Simulation summary

rock-salt cesium chloride (#225), (001) facet, 10.4 Å thick film; DFT-LDA (remark: doubtful: it includes the strain energy of another functional's geometry); surface formation energy 0.18 J m⁻²
Zn2SSe (#186), (10-10) facet, 6.8 Å thick film; GGA-PBE; surface formation energy 0.38 J m⁻²